{"formula": "Cu₂SrO₃", "sg": "Cmmm", "case": "for T = 600 K", "xc": "r2SCAN meta-GGA", "median vg of heat-carrying phonons along the κ_max direction [km s⁻¹]": 2.8, "median lifetime of the phonons responsible for heat conduction along the easiest heat-flow direction [ps]": 2.0}
{"formula": "NbOI2", "sg": "C2", "case": "at 300 K", "xc": "r2SCAN+rVV10", "median vg of heat-carrying phonons along the κ_max direction [km s⁻¹]": 3.6, "median lifetime of the phonons responsible for heat conduction along the easiest heat-flow direction [ps]": 10}
{"formula": "CrPSe₃S", "sg": "C2/m", "case": "for T = 300 K", "xc": "r2SCAN+rVV10", "median vg of heat-carrying phonons along the κ_max direction [km s⁻¹]": 2.1, "median lifetime of the phonons responsible for heat conduction along the easiest heat-flow direction [ps]": 25}
{"formula": "InGdBa₂Se₅", "sg": "Cmc2₁", "case": "for T = 300 K", "xc": "r2SCAN+rVV10", "median speed of heat-carrying phonons along the lowest-κ direction [km s⁻¹]": 1.2, "median τph (heat carriers, lowest-κ direction) [ps]": 22}
{"formula": "HoTeO₃Cl", "sg": "Pnma", "case": "for T = 600 K", "xc": "r2SCAN meta-GGA", "median speed of heat-carrying phonons along the lowest-κ direction [km s⁻¹]": 1.2, "median τph (heat carriers, lowest-κ direction) [ps]": 2.7}
{"formula": "Bi₂PrO₄Br", "sg": "P4/mmm", "case": "for T = 600 K", "xc": "r2SCAN meta-GGA", "median speed of heat-carrying phonons along the lowest-κ direction [km s⁻¹]": 1.7, "median τph (heat carriers, lowest-κ direction) [ps]": 22}
{"formula": "AlMn₃Te₆", "sg": "Pm", "case": "for T = 300 K", "xc": "r2SCAN+rVV10", "median vg of heat-carrying phonons along the κ_max direction [km s⁻¹]": 1.1, "median lifetime of the phonons responsible for heat conduction along the easiest heat-flow direction [ps]": 9.4}
{"formula": "K2PdS2", "sg": "Immm", "case": "at 600 K", "xc": "r2SCAN meta-GGA", "median speed of heat-carrying phonons along the lowest-κ direction [km s⁻¹]": 1.7, "median τph (heat carriers, lowest-κ direction) [ps]": 3.7}
{"formula": "WCuO₃F₂", "sg": "P2₁/m", "case": "for T = 300 K", "xc": "r2SCAN meta-GGA", "median vg of heat-carrying phonons along the κ_max direction [km s⁻¹]": 2.2, "median lifetime of the phonons responsible for heat conduction along the easiest heat-flow direction [ps]": 4.2}
{"formula": "CdBe4Te5", "sg": "I-4m2", "case": "at 600 K", "xc": "r2SCAN+rVV10", "median vg of heat-carrying phonons along the κ_max direction [km s⁻¹]": 1.4, "median lifetime of the phonons responsible for heat conduction along the easiest heat-flow direction [ps]": 12}
{"formula": "BaB2C2", "sg": "I4/mcm", "case": "at 300 K", "xc": "r2SCAN meta-GGA", "median vg of heat-carrying phonons along the κ_max direction [km s⁻¹]": 5.5, "median lifetime of the phonons responsible for heat conduction along the easiest heat-flow direction [ps]": 4.2}
{"formula": "ScBiS₃", "sg": "P2₁/m", "case": "for T = 600 K", "xc": "r2SCAN+rVV10", "median vg of heat-carrying phonons along the κ_max direction [km s⁻¹]": 1.6, "median lifetime of the phonons responsible for heat conduction along the easiest heat-flow direction [ps]": 4.0}
{"formula": "InYSe₃", "sg": "R3m", "case": "for T = 600 K", "xc": "r2SCAN+rVV10", "median speed of heat-carrying phonons along the lowest-κ direction [km s⁻¹]": 1.2, "median τph (heat carriers, lowest-κ direction) [ps]": 22}
{"formula": "Ga₅AgSe₄S₄", "sg": "P-42m", "case": "for T = 300 K", "xc": "r2SCAN meta-GGA", "median vg of heat-carrying phonons along the κ_max direction [km s⁻¹]": 1.4, "median lifetime of the phonons responsible for heat conduction along the easiest heat-flow direction [ps]": 13}
{"formula": "ordered Sc₂Se₂.₅S₀.₅", "sg": "C2/m", "case": "for T = 300 K", "xc": "r2SCAN meta-GGA", "median vg of heat-carrying phonons along the κ_max direction [km s⁻¹]": 1.7, "median lifetime of the phonons responsible for heat conduction along the easiest heat-flow direction [ps]": 11}
{"formula": "CsUO3F", "sg": "P21/m", "case": "at 300 K", "xc": "r2SCAN meta-GGA", "median vg of heat-carrying phonons along the κ_max direction [km s⁻¹]": 1.6, "median lifetime of the phonons responsible for heat conduction along the easiest heat-flow direction [ps]": 2.7}